First-principles data

- Mg2AsBr (R-3m): DFT-PBE cell volume per atom 23.3 Å³/atom
- GeN4Si2 (R3m, rhombohedral), at a pressure of 16 GPa: MACE-MPA-0 (machine-learned potential) cell volume per atom 8.5 Å³/atom
- AgHoS2 (I41/amd, tetragonal), lattice fixed to that of HoAgSe2: DFT-PBEsol maximum site-projected spin moment 3.687 Bohr magnetons
- MoN3TaW (R3, rhombohedral), under biaxial strain of +0.75% in the (0001) plane: DFT-PBE density of states N(E) averaged over approximately E_F ± 0.2 eV 0.510 states/eV per atom, ΔE vs. the undeformed cell 2.463 meV per atom, avg. in-plane stress (+ = tension) 4.864 GPa